When a Ge_Y-Hf_Y pair in cubic Y2O3 (#206) (in its lowest form at each charge) is calculated with DD-r²SCAN (remark: the supercell may bias an open shell's anisotropy; not checked against measurements), the slope of the formation energy with tensile biaxial strain in the (001) plane (charge -1, Fermi level at the valence band top, minimum over orientations) is -73 meV/%, the slope of the formation energy with tensile biaxial strain in the (001) plane (charge -1, Fermi level at the valence band top, maximum over orientations) is 61 meV/%, the slope of the formation energy with tensile strain under uniaxial stress along [110] (charge -1, Fermi level at the valence band top, minimum over orientations) is -56 meV/% and the slope of the formation energy with tensile strain under uniaxial stress along [110] (charge -1, Fermi level at the valence band top, maximum over orientations) is 73 meV/%.